1. Zr5Zn4Ga (P4/mmm), (110) surface, 8.7 Å film: LDA work function 4.08 eV
2. (10-10)-oriented Sr6AlSb2 surface (P-62m, #189), film 22.4 angstroms in thickness: BLYP work function 0.89 eV
3. BaAuNiSn2, (100) surface slab, ca. 9 Å thick, in the ordered crystal's own setting, outermost Sn sites occupied by Ge: HSE06 work function 3.73 eV
4. Co2Ag (P-3m1), (10-10) surface, 4.5 Å film: r²SCAN work function 4.63 eV
5. (100)-oriented Nb7Ru surface (I4/mmm, #139), film 6.9 angstroms in thickness: HSE12s work function 4.64 eV
6. (001)-oriented HoB12 surface (Fm-3m, #225), film 7.4 angstroms in thickness: r²SCAN work function 5.24 eV [experimental value: HoB12 (phase not stated): work function = 4.43 eV (compact sample, effective value at 1900 K, thermionic emission)]
7. (110)-oriented RhNi4 surface (I4/m, #87), film 4.0 angstroms in thickness: r²SCAN work function 4.17 eV
8. (010)-oriented Y5ZrN6 surface (C2/m, #12), film 5.1 angstroms in thickness: r²SCAN work function 2.27 eV
9. (11-20)-oriented Mg6Pd2Zn surface (P-3m1, #164), film 6.9 angstroms in thickness: PBEsol work function 3.91 eV
10. (101)-oriented MgTaN2 surface (I41/amd, #141), film 7.7 angstroms in thickness: PBEsol (remark: doubtful) work function 2.72 eV
11. (100)-oriented Ga2Sn2Bi surface (P4/mbm, #127), film 12.8 angstroms in thickness: r2SCAN+SOC work function 4.05 eV
12. (100)-oriented Ti2RuCoSi2 surface (Pmn21, #31), film 7.6 angstroms in thickness: HSE06 work function 4.39 eV